First-principles data

1. TaWS$_4$ (P$\bar{6}$m2, no. 187): rev-vdW-DF2 density of states within about 0.2 eV of the Fermi energy 0.411 states/eV per atom, G$_{Hill}$ 35.20 GPa, E$_{Hill}$ 87.78 GPa, C$_{11}$ 215.5 GPa, C$_{12}$ 61.28 GPa, C$_{13}$ 9.04 GPa